First-principles data

crystal; symmetry; system; theory; remark; ΔEf [eV]
GaZn₂; I4/mmm; neutral interstitial N, 27-atom supercell, Ga-rich conditions; r²SCAN; -; 2.01
Ga2PSb; P1; neutral Ga vacancy (site 3 of 4), 32-atom cell, from the pure elements; HSE06; doubtful: it includes the strain energy of another functional's geometry; 2.94
Au₂RuZr; P4/mmm; neutral vacancy on the Ru sublattice, 32 atoms per supercell, pure elements as reference; r²SCAN; -; 1.39
MoNb₁₄Rh; P4/mmm; neutral vacancy on the Nb sublattice (site 2 of 5), 32 atoms per supercell, pure elements as reference; PET-OMAD-S (machine-learned potential); -; 2.18
Ga₂RhSr₆; P31m; neutral vacancy on the Sr sublattice (11-fold site), 27 atoms per supercell, pure elements as reference; BEEF-vdW; doubtful: it includes the strain energy of another functional's geometry; 1.21
La₄O₂Sn₃Sr₂; I4/mmm; neutral Sr-on-La antisite defect, 33 atoms per supercell, pure elements as reference; PBEsol; -; 0.54
Ba₂CuF₆; Cmce; neutral vacancy on the F sublattice (12-fold site), 36 atoms per supercell, pure elements as reference; SevenNet-0 (machine-learned potential); -; 2.78
ordered K₀.₄Li₀.₆I; C2/m; neutral vacancy on the Li sublattice (6-fold site), 30 atoms per supercell, pure elements as reference; PET-OMat-S (machine-learned potential); -; 2.35
Au₁₂InPd₃; P4/mmm; neutral In-on-Pd antisite defect (site 1 of 2), 32 atoms per supercell, pure elements as reference; MS1; doubtful: it includes the strain energy of another functional's geometry; -0.43
SnZr₂; I4/mcm; neutral vacancy on the Sn sublattice, 24-atom supercell, Zr-rich conditions; PET-MAD-S 1.6 (machine-learned potential); -; 1.24
Rh2Ga5; P-1; neutral Ga vacancy (9-fold site), 28-atom cell, Rh-rich; HSE06; doubtful: it includes the strain energy of another functional's geometry; 0.94
ZrTe₃ (zirconium tritelluride); -; neutral vacancy on the Te sublattice (next to 4 Zr) in a sheet, 32-atom supercell, Te-rich conditions; PET-MAD-S 1.6 (machine-learned potential); -; 1.66
CdGeIn₂N₄; I4̄2m; neutral interstitial Ar, 32 atoms per supercell, pure elements as reference; PBEsol; -; 7.25
HfMo₂O₈ (hafnium molybdate); -; neutral vacancy on the Mo sublattice in a sheet, 33 atoms per supercell, pure elements as reference; SCAN; doubtful: it includes the strain energy of another functional's geometry; 12.83
Y4PtGa3; P1; neutral Pt interstitial, 32-atom cell, from the pure elements; HSE06; doubtful: it includes the strain energy of another functional's geometry; -0.04
AuSn₃Sr₃; P1̄; neutral interstitial He, 28 atoms per supercell, pure elements as reference; r²SCAN; -; 0.64
Sc2IrNi3; R-3m; neutral Ni vacancy, 24-atom cell, from the pure elements; r²SCAN; -; 2.04
Ca₂P₃Pt₇Zn; I4̄m2; neutral vacancy on the P sublattice (4-fold site), 26 atoms per supercell, pure elements as reference; PBEsol; -; 2.83
ordered Sb₂S₀.₅Se₁.₅Te; Cm; neutral vacancy on the Sb sublattice (site 3 of 4), 30 atoms per supercell, pure elements as reference; MACE-MPA-0+D3(BJ) (machine-learned potential); -; 1.49
C₆Si₅Ti; R3; neutral C-on-Si antisite defect (site 1 of 3), 48 atoms per supercell, pure elements as reference; r²SCAN; -; 4.31
In4Ga3As6Sb; R3m; neutral In vacancy (site 4 of 4), 42-atom cell, from the pure elements; TM; doubtful: it includes the strain energy of another functional's geometry; 2.94
AlCuTi; Amm2; neutral vacancy on the Ti sublattice (next to 5 Al, 7 Cu and 4 Ti), 36 atoms per supercell, pure elements as reference; HSE06; doubtful: it includes the strain energy of another functional's geometry; 2.94
ordered BeZn₂Se₀.₅Te₂.₅; Cm; neutral Se-on-Te antisite defect (site 2 of 5), 36 atoms per supercell, pure elements as reference; PBEsol; -; -0.63
Nb₂Pd₉V; P4/mmm; neutral interstitial B, 24 atoms per supercell, pure elements as reference; r²SCAN; doubtful; 1.56